First-principles data

| formula | system | method | remark | result |
|---|---|---|---|---|
| a-SiO2 surface at a coverage of 4.1 OH/nm² | band of the Si-O stretch of OH bonded to Si (one mode per cell) at the reacting site after the step O-H* + (O)2Hf(NEtMe)2* → (O)3Hf(NEtMe)* + HNEtMe (earlier: Hf(NEtMe)4 binds at O-H and loses NEtMe as HNEtMe, then the grafted group loses NEtMe as HNEtMe to another O-H), simulation cell of 1.5 nm² | DFT (PBEsol) | not checked against measurements; one small patch, and a learned potential made the glass; the product may have lower forms | IIR per cell (E ⊥ surface) 12 km/mol |
| β-Si3N4(0001) with surface densities of 6.0 nm⁻² for NH2 and 6.0 nm⁻² for NH | band of the skeletal bend at Mo bonded to four N (mixed with the skeletal bend at N bonded to two C and Mo; 2 modes per cell) at the reacting site after the step N-H* + Mo(NtBu)2(NMe2)2 → N-Mo(NtBu)2(NMe2)* + HNMe2, simulation cell of 1.5 nm² | DFT (PBEsol) | not checked against measurements; the product may have lower forms; less sure, as it couples to atoms that were held; rough, from few k-points | in-plane IR intensity per cell (x + y) 11 km/mol |
| clean (110) surface of molybdenum | band of the C-H stretch of CH3 bonded to C (one mode per cell) at the reacting site after the step Pt(MeCp)Me3 → Pt(MeCp)Me2* + Me*, simulation cell of 1.1 nm² | rev-vdW-DF2 | not checked against measurements; other bonds also changed, which the equation doesn't show; the product may have lower forms | IIR per cell (E ⊥ surface) 1.2 km/mol |
| clean (111) surface of rhodium | band of the C-C stretch of CH bonded to two C and Ru (the lower in wavenumber of 2 such; one mode per cell) at the reacting site after the step RuCp2 → Ru(C5H5)* + C5H5*, simulation cell of 1.0 nm² | rev-vdW-DF2 | not checked against measurements; the product may have lower forms | IIR per cell (E ⊥ surface) 4.9 km/mol |
| a-InGaZnO4 surface at a coverage of 6.9 OH/nm² | band of the bend of OH bonded to Ga (the lower in wavenumber of 2 such; one mode per cell) at the reacting site before the step O-H* + MoO2Cl2 → O-MoO2Cl* + HCl, simulation cell of 1.2 nm² | DFT (PBEsol) | not checked against measurements; one small patch, and a learned potential made the glass; rough, from few k-points | in-plane IR intensity per cell (x + y) 87 km/mol |
| aminated monoclinic HfO2(001), with 3.8 bridging NH2 and 3.8 bridging OH per nm² | band of the bend of OH bonded to two Hf (the 2nd highest in wavenumber of 3 such; one mode per cell) at the reacting site after the step N-H* + HfCl4 → N-HfCl3* + HCl, 1.1 nm² cell | DFT (PBEsol) | not checked against measurements; the product may have lower forms | IIR per cell (E ⊥ surface) 0.2 km/mol |
| clean (2 × 1) Si(001) surface | band of the Si-H stretch of SiH3 bonded to Si (the higher in wavenumber of 2 such; one mode per cell) at the reacting site after the step Si2H6(g) → Si2H5* + H* (at the two atoms of one dimer (bare Si and bare C)), simulation cell of 2.4 nm² | rev-vdW-DF2 | not checked against measurements; the product may have lower forms | IIR per cell (E ⊥ surface) 0.7 km/mol |
| clean Ge(100)-p(2×2) with buckled dimers | band of the antisymmetric deformation of CH3 bonded to N (mixed with the antisymmetric deformation of CH3 bonded to C; scissor of CH2 bonded to C and N; 7 modes per cell) at the reacting site after the step Hf(NEtMe)4 → Hf(NEtMe)3* + NEtMe*, simulation cell of 1.3 nm² | rev-vdW-DF2 | not checked against measurements; the product may have lower forms | IIR per cell (E ⊥ surface) 5.6 km/mol |